First-principles data

Calculations on the reaction GeH3SiH3(g) → GeH2SiH3* + H* (dissociative adsorption) at the two atoms of one dimer (bare Si and bare Si) on clean Si(001)-2×1 (2.36 nm² cell) with HSE06-D3(BJ)//r2SCAN+rVV10 (remark: not checked against measurements) yield an E<sub>ads</sub> before reaction (negative = bound) of -0.91 eV and a reaction energy relative to the separated reactants of -2.83 eV. Calculations on the etch step (*O)SiF3 + FNO(g) → *ONO + SiF4(g) (FNO breaking the last Si-O back bond; once the site has reacted with 1 HF) on amorphous SiO2 with 4.1 F per nm² (at the Si that starts bonded to F at 1.56, F at 1.57, F at 1.57 and O at 1.61 Å, whose 1.61 Å bond breaks, 1.45 nm² cell) with RPBE//r2SCAN+rVV10 (remark: not checked against measurements; one patch of a glass that a learned potential made; one site of one small amorphous model; the surface is metastable, as it has a lower form) yield an E<sub>ads</sub> of the reactant (negative if bound) of 0.02 eV, a ΣE(isolated products) − ΣE(isolated reactants) of -0.27 eV, a reaction energy ΔE at the most favourable site found (isolated reactants to isolated products) of -0.42 eV, an energy change on forming the adsorbed products from the separated reactants of 0.02 eV and a desorption energy of the gas-phase product of -0.29 eV.